Within LAK on r²SCAN geometries, a Ga atom (bonded to 4 O at 1.81 to 1.87 Å) in amorphous InGaZnO4 with a low mass density of 5.24 g cm⁻³ (defect-free, quenched sample 6) (remark: such values missed their lab check; a learned potential made the glass) is found to have a ⁷¹Ga QCC (C_Q) of -12.1 MHz.